Computed values

Within r²SCAN, a Mg interstitial in YAG (Al5Y3O12) (space group Ia-3d) is found to have a Bader charge of the Mg atom in charge state +2 of 1.73 e.

A Mg interstitial in zinc blende GeSi was studied in r²SCAN, where its Bader charge of the Mg atom in charge state +2 equals 1.64 e.

A top Mg atom (originally bonded to 5 Cl) carrying 1 OH (the surface has 1 Cl fewer) on (10-14)-oriented MgCl2 surface (simulation cell with a 1.56 nm² cross-section parallel to the surface) was studied in r²SCAN+rVV10, where its net Bader charge on the Mg atom equals 1.74 e, its total Bader charge of the ligands equals -0.88 e, its Δz(Mg), outward positive equals -0.27 angstrom, its shortest surface bond of the Mg atom equals 2.40 angstrom and its number of remaining Mg–surface bonds equals 4.

A top Mg atom (originally bonded to 5 O) carrying 2 HCOO (the surface has 2 H on its O atoms) on bare MgO(100) (1.41 nm² cell) was studied in r²SCAN+rVV10 (remark: a state may be metastable), where its net Bader charge on the Mg atom equals 1.76 e, its total Bader charge of the ligands equals -1.78 e, its Δz(Mg), outward positive equals 1.02 angstrom, its shortest surface bond of the Mg atom equals 1.97 angstrom and its number of remaining Mg–surface bonds equals 2.

Within r²SCAN+rVV10, a Mg interstitial in h-BN is found to have a Bader charge of the Mg atom in charge state +2 of 1.73 e and a Bader charge of the Mg atom in charge state +1 of 1.65 e.

A Mg substitutional on Ti in tetragonal perovskite TiBaO3 was studied in r²SCAN (remark: the perfect host is probably unstable at 0 K), where its Bader charge of the Mg atom in charge state 0 equals 1.75 e and its Bader charge of the Mg atom in charge state -2 equals 1.76 e.

Within r²SCAN, a Mg substitutional on Hf in HfSiO4 (space group I4_1/amd) is found to have a Bader charge of the Mg atom in charge state 0 of 1.79 e and a Bader charge of the Mg atom in charge state -2 of 1.80 e.

Within r²SCAN, a Mg interstitial in zinc blende CdS is found to have a Bader charge of the Mg atom in charge state +2 of 1.68 e.

Within r²SCAN, a Mg interstitial in cubic diamond (C) (remark: this charge state isn't settled) is found to have a Bader charge of the Mg atom in charge state -1 of 1.65 e and a Bader charge of the Mg atom in charge state -2 of 1.64 e.

Within r²SCAN, a Mg interstitial in CaF2 (space group Fm-3m) (remark: the guest may have taken a host atom's site) is found to have a Bader charge of the Mg atom in charge state 0 of 0.68 e.

Mg on Al's site in GaAl7N8 (space group Cm) (an ordered alloy, on the 2a site with 4 N neighbours at a mean 1.90 Å) was studied in r²SCAN, where its Bader charge of the Mg atom in charge state -1 equals 1.69 e.

Within r²SCAN, a Mg interstitial in beta-MoSi2 (space group P6_222) (remark: this charge state isn't settled; may be far off, from a poor partition) is found to have a Bader charge of the Mg atom in charge state +2 of 1.56 e and a Bader charge of the Mg atom in charge state +1 of 1.56 e.

A Mg interstitial in β-Si3N4 (space group P6_3/m) was studied in r²SCAN, where its Bader charge of the Mg atom in charge state +2 equals 1.74 e, its Bader charge of the Mg atom in charge state +1 equals 1.30 e and its Bader charge of the Mg atom in charge state 0 equals 1.73 e.

A Mg interstitial in sinoite (Si2ON2) was studied in r²SCAN, where its Bader charge of the Mg atom in charge state +2 equals 1.77 e and its Bader charge of the Mg atom in charge state 0 equals 1.75 e.

A Mg substitutional on Al in alpha-Al2O3 (space group R-3c) was studied in r²SCAN, where its Bader charge of the Mg atom in charge state -1 equals 1.75 e.

A Mg substitutional on Nb in ferroelectric NbLiO3 was studied in r²SCAN (remark: this charge state isn't settled), where its Bader charge of the Mg atom in charge state +3 equals 1.75 e.

Within r²SCAN, a Mg interstitial in cubic Sc2O3 (space group Ia-3) (remark: this charge state isn't settled) is found to have a Bader charge of the Mg atom in charge state -2 of 1.72 e, a Bader charge of the Mg atom in charge state -3 of 1.72 e and a Bader charge of the Mg atom in charge state -4 of 1.72 e.